Simulation summary

TlAlPAs [P3m1] / DFT-PBEsol / lowest Γ-point phonon frequency excluding acoustic modes (imaginary reported as negative): 46.52 1/cm
hexagonal B₃N₂As [#187], same cell size and shape as B₃N₂P / vdW-DF / DOS near EF (about ±0.4 eV): 0.173 states/eV per atom
NiCu [C2/m], -2.4% uniaxial strain along [010] / DFT (LDA) / maximum first-shell Ni–neighbour separation r_max: 2.483 angstrom / ⟨ε⊥⟩: 0.777 %
monoclinic Fe₂NiP₂O₈ [#14] / PBE+U / maximum spin magnetic moment on a single atom: 3.760 μ_B
rhombohedral Cd₂PI [#160], +1.5% (0001) biaxial strain, out-of-plane dimension fixed / DFT-PBEsol (remark: without LO-TO splitting) / highest-frequency Γ mode without LO–TO splitting: 301 1/cm
rhombohedral TiNbCSi [#160], P = 6 GPa / revTPSS / average volume per atom: 13.0 Å³ per atom
wurtzite AlP / DFT-PBE / lowest Γ-point phonon frequency excluding acoustic modes (imaginary reported as negative): 105.3 1/cm / mean electronic dielectric constant ε∞: 8.201 [measured: AlP (F-43m): electronic permittivity 7.54]
rhombohedral AgCuTa₂O₆ [#155], uniaxial strain ∥ [0001]: -1% / DFT-PBEsol / computed E_gap: 0.76 eV
hexagonal TiNbAlC [#187], +1% biaxial strain parallel to (0001) / DFT-PBEsol / lattice constant a: 3.080 angstrom / unit-cell parameter c: 13.70 angstrom / crystallographic density Dx: 5.302 g cm⁻³ / average nearest-neighbor distance ⟨dNN⟩: 2.310 angstrom / minimum first-shell coordination distance d_min of Nb: 2.182 angstrom / maximum first-shell Nb–neighbour separation r_max: 2.182 angstrom
CdMg3O4 [P3m1] / AM05 / average electron effective mass: 0.30 m₀
monoclinic ordered Pb₃Hg₀.₅Zn₀.₅Se₄ [#10] / MACE-MPA-0 (machine-learned potential) / bulk modulus: 25 GPa
W2SnS6 [P3m1] / PBE+D3(BJ) / E_form: -0.61 eV/atom